Simulation summary

* silver sulfide (space group Pn-3m, No. 224): r²SCAN+rVV10 E_f 0.00 eV per atom; vs experiment: Ag2S (P21/c): formation enthalpy -32.6 kJ/mol
* ordered CsIn0.5Al0.5Se2 (space group C2/c, No. 15): r2SCAN E_f -1.27 eV per atom
* WIn2O4 (space group P-3m1, No. 164): r2SCAN E_f -1.65 eV per atom
* thallium(III) fluoride (space group R-3c, No. 167): r2SCAN E_f -1.97 eV per atom; vs experiment: TlF3 (Pnma): formation enthalpy -136.9 kcal/mol (298 K)
* Al2ZnGeSb4 (space group Pmn2_1, No. 31): r²SCAN+rVV10 E_f -0.11 eV per atom
* Sr4As2O (space group I4/mmm, No. 139): r²SCAN+rVV10 E_f -1.88 eV per atom
* BeMgSiS4 (space group I-4, No. 82): r²SCAN+rVV10 E_f -1.13 eV per atom
* Hf2MgN2S2 (space group R-3m, No. 166): rev-vdW-DF2 E_f -1.78 eV per atom
* germanium monosulfide (space group R-3m, No. 166): r²SCAN+rVV10 E_f -0.27 eV per atom; vs experiment: GeS (orthorhombic, Pnma): formation enthalpy -69 kJ/mol, or -0.358 eV/atom
* ordered Ge0.75Si0.25O2 (space group Cmmm, No. 65): r²SCAN+rVV10 E_f -2.15 eV per atom
* ScAgO2 (space group Pna2_1, No. 33): r2SCAN E_f -2.26 eV per atom
* PdNi6 (space group R-3, No. 148): r2SCAN E_f 0.03 eV per atom
* MoV2Ge2 (space group P4/mbm, No. 127): r2SCAN E_f -0.17 eV per atom
* ordered ZnTe0.5S0.5 (space group Cm, No. 8): r2SCAN E_f -0.72 eV per atom
* Cu3KO4 (space group P4/mmm, No. 123): r²SCAN+U E_f -0.94 eV per atom
* Cr2Zn2NaO10H3 (space group C2/m, No. 12): r²SCAN+rVV10 E_f -1.70 eV per atom
* GaBa3N3 (space group P2_1/c, No. 14): HSEsol E_f -0.58 eV per atom
* Tm3Ag3Sb4 (space group I-43d): r²SCAN+rVV10 E_f -0.67 eV per atom
* Ti3N2 (space group P-3m1, No. 164): r2SCAN E_f -1.59 eV per atom
* Tc7MoZr3Y (space group P3m1, No. 156): r2SCAN E_f -0.27 eV per atom
* Os8Ga4Sn3Ge6 (space group C2/c): r2SCAN E_f -0.02 eV per atom
* V7InO18 (space group C2, No. 5): r²SCAN+U E_f -2.28 eV per atom
* Ti4LaSr3N8 (space group Pmm2, No. 25): r2SCAN E_f -1.62 eV per atom
* Ti2CoRu2IrAl2 (space group R3m): r2SCAN E_f -0.91 eV per atom